Simulation summary

Ru (P63/mmc), (30-34) surface, unreconstructed, terrace ending in a close pair of planes, vicinal to (10-11), lowest-energy edge termination in PBEsol, whose least coordinated atom is Ru with 7 neighbours / RPBE on rescaled PBEsol geometries (remark: not checked against measurements) / vacuum work function 4.60 eV [expt.: Ru (hcp, P63/mmc): work function 4.52 eV (photoelectric)]